* Al2Ga2N3As (P3m1): RPA@r2SCAN heat of formation -0.61 eV atom⁻¹
* SnIn2Se2Te2 (Imm2): r2SCAN heat of formation -0.35 eV atom⁻¹
* ZnIn2 (Fm-3m): HSE06 heat of formation 0.02 eV atom⁻¹
* Sb4TeSe3I4 (P3m1): rVV10 heat of formation -0.46 eV atom⁻¹
* CuNb (Pm3̄m, #221): PET-OMat-S (machine-learned potential) heat of formation 0.20 eV atom⁻¹
* CaLa₂SiO₆ (R3̄, #148): PBEsol heat of formation -3.28 eV atom⁻¹
* KRbCu₂C₄ (P4/mmm, #123): LDA (remark: doubtful: it includes the strain energy of another functional's geometry) heat of formation 0.43 eV atom⁻¹
* Ga₂Al₄As₃Sb₃ (P3m1, #156): PET-OMat-S (machine-learned potential) heat of formation -0.24 eV atom⁻¹
* OsN₃O₃Br (P6₃mc, #186): r2SCAN+D3(BJ) heat of formation -0.10 eV atom⁻¹
* NiAu₅Ag₂ (I4/mmm, #139): r2SCAN+rVV10 heat of formation 0.01 eV atom⁻¹
* Ni₅Cu₃ (Cmmm, #65): r2SCAN heat of formation 0.06 eV atom⁻¹
* Sr₃Sb₂O₈ (R3̄m, #166): PBEsol heat of formation -2.19 eV atom⁻¹